Calculated properties

We ran r²SCAN+U, with HSE06's ε∞ on orthorhombic Cr1 O4 V1 (Imma) and found that its highest zone-centre vibrational frequency including the LO shift is 927 cm^-1 and its refractive index for light polarised along the slowest principal axis is 2.61.
When orthorhombic As3 Ga1 Sn1 Zn1 (C222_1) (temperature: 300) is calculated with Boltzmann equation in the hybrid HSE06, the average κ_L at 300 K (HSE06, BTE) is 18.59 W m⁻¹ K⁻¹, the LTC in the most thermally resistive direction at 300 K from the phonon Boltzmann equation at the HSE06 level is 16.80 W m⁻¹ K⁻¹, the ratio of maximum to minimum directional lattice thermal conductivity at 300 K from the Boltzmann transport equation with HSE06 is 1.20, the average phonon linewidth-to-frequency ratio at 300 K from the Boltzmann transport equation with HSE06 is 0.80 % and the relative coherence contribution to the lattice thermal conductivity at 300 K (BTE, HSE06) is 1.00 %.
We ran DFT-HSE06 on orthorhombic As1 S1 Sc1 Se2 (Pnma) and found that its computed E_g^dir is 1.91 eV.
We ran DFT-HSE06 on tetragonal Al4 Ga1 N5 (I-4m2) and found that its magnetization M is 0.0 μB per atom.